formula	case	method	remark	stable charge state q for all Fermi levels in the 4H-SiC gap [e]
C on Si's site near the interface of nitrided SiO2 on 4H-SiC(11-20)	in 4H-SiC, d = 6.8 Å from interface 2, site CN = 4 (C)	DFT (r2SCAN)	one site in one model; shallow levels aren't counted	0.00